First-principles data

Within PBEsol, lanthanum manganese bromide (La₃MnBr₃) [No. 221] (remark: not the ground state) is found to have a computed band gap of 0.00 eV. InGa₃SeS₃ [No. 156] (-0.8% (0001) biaxial strain) was studied in HSE06@PBE, where its computed band gap equals 2.12 eV. tetragonal PbTiO3 [P4mm] (-1.2% biaxial strain in the (001) plane) was studied in TPSS, where its computed band gap equals 1.62 eV. rutile magnesium fluoride [No. 136] (-3.6% (001) biaxial strain) was studied in HSE06, where its computed band gap equals 9.59 eV. Measurements on unstrained MgF2 (P42/mnm) find a band gap of 12.0 eV. Within r2SCAN, a sheet of CuI is found to have a computed band gap of 2.62 eV. K₂InBO₄ [No. 216] was studied in HSE06, where its computed band gap equals 3.65 eV. InAl3O6 [R-3] (R3 order with 12% unlike pairs) was studied in PBE, where its computed band gap equals 3.71 eV. aluminum copper indium oxide (AlCu₂InO₄) [No. 164] (-1.6% (0001) biaxial strain) was studied in mBJ, where its computed band gap equals 1.01 eV. Within AM05, tin hafnium oxide (SnHfO₄) [No. 30] (fixed SnGeO₄ cell) is found to have a computed band gap of 3.41 eV. Within LDA, MgCl2 [Pnnm] is found to have a computed band gap of 4.81 eV. Experimentally, MgCl2 (R-3m) has a band gap of 9.2 eV. Within RPBE, InAlN2 [P3m1] is found to have a computed band gap of 0.72 eV. Experimentally, Al0.5In0.5N (alloy, wurtzite, P63mc) has an optical gap of 2.56 eV (film, sputtered on sapphire, degenerate n-type 10^20-10^21 cm-3, Burstein-Moss shifted). Within PBE0, yttrium scandium indium nitride (YScInN₃) [No. 156] (+0.8% (10-10) biaxial strain) is found to have a computed band gap of 2.90 eV. Within HSE06@PBE, calcium lead zirconium oxide (CaPbZr₂O₆) [No. 25] is found to have a computed band gap of 4.67 eV. SnGeSeTe [No. 25] (+0.75% (001) biaxial strain) was studied in PBEsol, where its computed band gap equals 0.00 eV. Within PBEsol, Ga₆P₅As [No. 156] is found to have a computed band gap of 1.23 eV. Ac₂ZnSn intermetallic [No. 225] (+0.5% (001) biaxial strain) was studied in LDA, where its computed band gap equals 0.00 eV.